Simulation summary

Compound & Space group & Case & Functional & Distance between Ir and its nearest neighbor Sb in the 0 charge state [angstrom] & Magnitude of the Ir displacement from its lattice site for defect charge 0 [angstrom] \\
\hline
zinc-blende indium antimonide & F-43m & Ir atom occupying an In lattice site & HSE06 hybrid DFT & 2.55 & 0.18 \\